| Formula | Symmetry | Theory | Remark | Bulk over shear modulus | Longitudinal sound speed [km/s] | Transverse sound speed [km/s] | Mean sound speed [km/s] | Debye temperature [K] | Minimum lattice thermal conductivity [W/(m K)] |
|---|---|---|---|---|---|---|---|---|---|
| C12H14Cl4CuF2N2 | P2_1/c | r²SCAN+rVV10 | - | 2.10 | 3.45 | 1.86 | 2.08 | 280 | 0.81 |
| Y3Mg2Pd2CuAl | Amm2 | r²SCAN | metallic, and in good metals electrons carry most of the heat | 2.74 | 4.57 | 2.26 | 2.54 | 275 | 0.67 |
| Ni8PdS8 | Fm-3m | r²SCAN | metallic, and in good metals electrons carry most of the heat | 3.75 | 5.13 | 2.27 | 2.57 | 308 | 0.88 |
| Y5Mg4Al | P4/mmm | r²SCAN | metallic, and in good metals electrons carry most of the heat | 1.59 | 4.98 | 2.91 | 3.23 | 321 | 0.67 |